Simulation summary

Al at the Σ7 (21-30)[0001] symmetric tilt grain boundary in hcp Ru, 1.64 solute atoms per nm² | r²SCAN (remark: this method missed its lab check) | minimum segregation energy over all sites, relative to the most stable bulk Ru site (negative if bound): -0.75 eV